Simulation summary

Calculations on Ti4SiSn (C2/m, monoclinic) with r2SCAN yield a crystal density of 5.576 g/cm3, a mean nearest-neighbor separation of 2.752 Å, a lattice parameter a of 9.453 Å, a unit-cell edge length b of 3.232 Å, a c-axis lattice parameter of 7.106 Å and a β (conventional cell) of 111.9 degrees.

With r2SCAN, we obtain for KNa2H2F (Amm2) a crystal density of 1.837 g/cm3, a mean nearest-neighbor separation of 2.350 Å, a lattice parameter a of 5.069 Å, a unit-cell edge length b of 5.108 Å, a c-axis lattice parameter of 14.82 Å and a mean K–neighbor distance (6 nearest neighbors) of 2.586 Å.

With r2SCAN, we obtain for LiTaIrAl (F-43m) (+4.5% biaxial strain in the (001) plane) a crystal density of 11.21 g/cm3, a mean nearest-neighbor separation of 2.700 Å, a shortest Al–neighbor distance in the first coordination shell of 2.700 Å, a longest Al–neighbour distance in the first coordination sphere of 2.700 Å and a strain perpendicular to the (001) plane of -4.004 %.

With PBEsol, we obtain for Cs2RbGaF6 (C2/m) a crystal density of 4.675 g/cm3, a mean nearest-neighbor separation of 2.243 Å, a lattice parameter a of 11.18 Å, a unit-cell edge length b of 6.451 Å, a c-axis lattice parameter of 6.456 Å and a β (conventional cell) of 125.3 degrees.

With r2SCAN, we obtain for Ta3NbAs4 (C2, monoclinic) a crystal density of 11.14 g/cm3, a mean nearest-neighbor separation of 2.614 Å, a lattice parameter a of 4.875 Å, a unit-cell edge length b of 11.74 Å, a c-axis lattice parameter of 4.875 Å and a β (conventional cell) of 90.08 degrees.

Calculations on Ga6NP5 (Pmm2, orthorhombic) with r2SCAN yield a crystal density of 4.378 g/cm3, a mean nearest-neighbor separation of 2.224 Å, a lattice parameter a of 3.751 Å, a unit-cell edge length b of 11.30 Å, a c-axis lattice parameter of 5.253 Å and a first-shell ⟨d⟩ at the Ga site of 2.275 Å.

With r2SCAN, we obtain for Zr4As3PTe2Se2 (P1, triclinic) a crystal density of 6.635 g/cm3, a mean nearest-neighbor separation of 2.722 Å, a lattice parameter a of 6.452 Å, a unit-cell edge length b of 6.453 Å, a c-axis lattice parameter of 7.372 Å and a mean As–neighbor distance (6 nearest neighbors) of 2.781 Å.

Calculations on Sr3InPO3 (P63/mmc, hexagonal) with r2SCAN yield a crystal density of 3.891 g/cm3, a mean nearest-neighbor separation of 2.330 Å, a lattice parameter a of 6.082 Å, a c-axis lattice parameter of 12.16 Å and an average of the 3 shortest interatomic distances from the In site of 1.947 Å.

Calculations on TiRuCu4 (F-43m, cubic) with r2SCAN yield a crystal density of 8.949 g/cm3, a mean nearest-neighbor separation of 2.499 Å, a lattice parameter a of 6.688 Å and an average of the 16 shortest interatomic distances from the Ru site of 2.804 Å.

Calculations on GaGe (P4/nmm, tetragonal) with PBEsol yield a crystal density of 6.497 g/cm3, a mean nearest-neighbor separation of 2.849 Å, a lattice parameter a of 3.492 Å, a c-axis lattice parameter of 5.968 Å and an average of the 13 shortest interatomic distances from the Ga site of 3.045 Å.

With r2SCAN, we obtain for Zr3SnO (Pm-3m) a crystal density of 7.470 g/cm3, a mean nearest-neighbor separation of 2.433 Å, a lattice parameter a of 4.494 Å and an average of the 12 shortest interatomic distances from the Sn site of 3.178 Å.

Calculations on Mn2FeCoAs8 (C2/m, monoclinic) with PBEsol yield a crystal density of 7.598 g/cm3, a mean nearest-neighbor separation of 2.352 Å, a lattice parameter a of 10.56 Å, a unit-cell edge length b of 5.718 Å, a c-axis lattice parameter of 7.954 Å and a β (conventional cell) of 131.4 degrees.

With r2SCAN, we obtain for BaSrAl2Ga2O8 (P-3, trigonal) a crystal density of 4.611 g/cm3, a mean nearest-neighbor separation of 1.909 Å, a lattice parameter a of 5.324 Å, a c-axis lattice parameter of 8.016 Å, a mean Al–neighbor distance (4 nearest neighbors) of 1.758 Å and a mean Ga–neighbor distance (4 nearest neighbors) of 1.840 Å.

With r2SCAN, we obtain for Zn8SO7 (P3m1, trigonal) a crystal density of 5.491 g/cm3, a mean nearest-neighbor separation of 1.992 Å, a lattice parameter a of 6.607 Å, a c-axis lattice parameter of 5.337 Å, a mean O–neighbor distance (4 nearest neighbors) of 1.989 Å and a mean S–neighbor distance (4 nearest neighbors) of 2.246 Å.

Calculations on Mo6GaSi (Pm-3, cubic) with r2SCAN yield a crystal density of 9.440 g/cm3, a mean nearest-neighbor separation of 2.511 Å, a lattice parameter a of 4.911 Å and an average of the 12 shortest interatomic distances from the Ga site of 2.751 Å.

Calculations on TiSnS2Se2 (Imm2) with r2SCAN yield a crystal density of 4.522 g/cm3, a mean nearest-neighbor separation of 2.515 Å, a lattice parameter a of 7.162 Å, a unit-cell edge length b of 7.535 Å, a c-axis lattice parameter of 10.58 Å and an average of the 6 shortest interatomic distances from the Ti site of 2.524 Å.

With r2SCAN, we obtain for TiPd7 (Fm-3m, cubic) (-1.5% biaxial strain parallel to (001)) a crystal density of 11.17 g/cm3, a mean nearest-neighbor separation of 2.719 Å, a shortest Ti–neighbor distance in the first coordination shell of 2.719 Å, a longest Ti–neighbour distance in the first coordination sphere of 2.770 Å and a strain perpendicular to the (001) plane of 2.171 %.

Calculations on BaSr2Sb2 (P-3m1, trigonal) with HSE06 yield a crystal density of 4.315 g/cm3.

Calculations on diiron carbide (I4/mcm, tetragonal) with r2SCAN yield a crystal density of 7.686 g/cm3, a mean nearest-neighbor separation of 2.116 Å, a lattice parameter a of 4.840 Å, a c-axis lattice parameter of 4.564 Å and an average of the 10 shortest interatomic distances from the C site of 2.149 Å. Experimentally, Fe2C (phase not stated) has a density of 7.16 g/cm³ (X-ray density).

Calculations on MgLaCo2P2 (P-3m1, trigonal) with PBEsol yield a crystal density of 6.213 g/cm3, a mean nearest-neighbor separation of 2.418 Å, a lattice parameter a of 3.973 Å, a c-axis lattice parameter of 6.708 Å and an average of the 7 shortest interatomic distances from the Co site of 2.384 Å.

With r2SCAN, we obtain for Sr2SnAgN (P4/mmm, tetragonal) a crystal density of 5.562 g/cm3, a mean nearest-neighbor separation of 2.642 Å, a lattice parameter a of 5.252 Å, a c-axis lattice parameter of 4.502 Å and an average of the 2 shortest interatomic distances from the Sn site of 2.251 Å.

With r2SCAN, we obtain for MgRuPd2 (P4/mmm, tetragonal) a crystal density of 9.473 g/cm3, a mean nearest-neighbor separation of 2.753 Å, a lattice parameter a of 3.910 Å, a c-axis lattice parameter of 3.878 Å and an average of the 12 shortest interatomic distances from the Ru site of 2.757 Å.

Calculations on Cs4Na4Po3Te (I4mm, tetragonal) with HSE06 yield a crystal density of 4.461 g/cm3, a mean nearest-neighbor separation of 3.470 Å, a lattice parameter a of 7.660 Å, a c-axis lattice parameter of 17.48 Å, a mean Po–neighbor distance (4 nearest neighbors) of 3.248 Å and a mean Te–neighbor distance (4 nearest neighbors) of 3.184 Å.

Calculations on Lu2NbPO8 (P-42m, tetragonal) with r2SCAN yield a crystal density of 7.472 g/cm3, a mean nearest-neighbor separation of 1.805 Å, a lattice parameter a of 5.271 Å, a c-axis lattice parameter of 4.814 Å, a mean P–neighbor distance (4 nearest neighbors) of 1.569 Å and a mean Nb–neighbor distance (4 nearest neighbors) of 1.874 Å.

With r2SCAN, we obtain for MgNi2B2 (I4/mmm) a crystal density of 5.543 g/cm3, a mean nearest-neighbor separation of 2.063 Å, a lattice parameter a of 3.421 Å, a c-axis lattice parameter of 8.361 Å and an average of the 4 shortest interatomic distances from the Ni site of 2.090 Å.

With r2SCAN, we obtain for Sn3C5 (P-43m, cubic) a crystal density of 6.655 g/cm3, a mean nearest-neighbor separation of 1.862 Å, a lattice parameter a of 4.700 Å, a mean C–neighbor distance (4 nearest neighbors) of 1.978 Å and a mean Sn–neighbor distance (4 nearest neighbors) of 2.185 Å.

With r2SCAN, we obtain for La4Zr4Bi3Pb (I4mm) a crystal density of 8.180 g/cm3, a mean nearest-neighbor separation of 3.194 Å, a lattice parameter a of 6.385 Å, a c-axis lattice parameter of 17.48 Å, a mean Bi–neighbor distance (9 nearest neighbors) of 3.257 Å and a mean Pb–neighbor distance (9 nearest neighbors) of 3.249 Å.

With HSE06, we obtain for LuTaS4 (P2/c, monoclinic) a crystal density of 6.318 g/cm3, a mean nearest-neighbor separation of 2.430 Å, a lattice parameter a of 6.163 Å, a unit-cell edge length b of 6.600 Å, a c-axis lattice parameter of 6.417 Å and a β (conventional cell) of 102.9 degrees.

Calculations on NiSnIn (Imma) with r2SCAN yield a crystal density of 8.169 g/cm3, a mean nearest-neighbor separation of 2.682 Å, a lattice parameter a of 6.147 Å, a unit-cell edge length b of 6.229 Å, a c-axis lattice parameter of 6.205 Å and an average of the 10 shortest interatomic distances from the Sn site of 2.931 Å.

With r2SCAN, we obtain for Sc2GaN3 (P3m1) a crystal density of 4.155 g/cm3, a mean nearest-neighbor separation of 2.024 Å, a lattice parameter a of 3.357 Å, a c-axis lattice parameter of 8.256 Å and an average of the 4 shortest interatomic distances from the Sc site of 2.083 Å.

Calculations on In2PSb (Pmc21, orthorhombic) with HSE06 yield a crystal density of 5.283 g/cm3, a mean nearest-neighbor separation of 2.630 Å, a lattice parameter a of 4.386 Å, a unit-cell edge length b of 7.605 Å, a c-axis lattice parameter of 7.207 Å and an average of the 4 shortest interatomic distances from the In site of 2.696 Å.

With r2SCAN, we obtain for Hg3SSe2 (Imm2, orthorhombic) a crystal density of 7.734 g/cm3, a mean nearest-neighbor separation of 2.603 Å, a lattice parameter a of 4.310 Å, a unit-cell edge length b of 12.95 Å, a c-axis lattice parameter of 6.092 Å and an average of the 4 shortest interatomic distances from the Hg site of 2.641 Å.